parallel bilayer of MoSi2N4 sliding from AbBcBbA BcCaCcB to AbBcBbA CaAbAaC stacking, under a vertical pressure of 2 GPa, sites lettered from the bottom, anions in capitals by DFT (LDA) (remark: the same calculation in r2SCAN+rVV10 missed its lab check) -> shear domain-wall width w from the Frenkel-Kontorova (FK) model 5.80 nm
a bilayer of HfSSe (Se-Hf-S from the bottom) on HfSSe (S-Hf-Se from the bottom) sliding from AbC AcB to AbC BaC stacking, sites lettered from the bottom, anions in capitals by r²SCAN+rVV10 (remark: this method missed its lab check) -> shear domain-wall width w from the Frenkel-Kontorova (FK) model 4.71 nm
bilayer of WSSe (Se-W-S from the bottom) over WSSe (S-W-Se from the bottom) along the sliding path from AbA BcB to AbA CaC, under a vertical pressure of 8 GPa, sites lettered from the bottom, anions in capitals by DFT (LDA) (remark: the same calculation in r2SCAN+rVV10 missed its lab check) -> shear domain-wall width w from the Frenkel-Kontorova (FK) model 2.03 nm
antiparallel bilayer of CdI2-type CaBr2 sliding from AbC AcB to AbC BaC stacking, sites lettered from the bottom, anions in capitals by optB86b-vdW (remark: the same calculation in r2SCAN+rVV10 missed its lab check; sensitive to the choice of valence shells) -> shear domain-wall width w from the Frenkel-Kontorova (FK) model 2.93 nm
Se/Se-interfaced GaSe-type Ga2SSe bilayer, atomic planes S-Ga-Ga-Se-Se-Ga-Ga-S from the bottom, sliding AbbA BccB to AbbA CaaC, sites lettered from the bottom, anions in capitals by rev-vdW-DF2 (remark: the same calculation in r2SCAN+rVV10 missed its lab check; sensitive to the choice of valence shells) -> shear domain-wall width w from the Frenkel-Kontorova (FK) model 4.45 nm
bilayer of H-MoSeTe (Te-Mo-Se from the bottom) on H-MoSeTe (Se-Mo-Te from the bottom) sliding from AbA BcB to AbA CaC stacking, sites lettered from the bottom, anions in capitals by DFT (LDA) (remark: the same calculation in r2SCAN+rVV10 missed its lab check) -> shear domain-wall width w from the Frenkel-Kontorova (FK) model 3.58 nm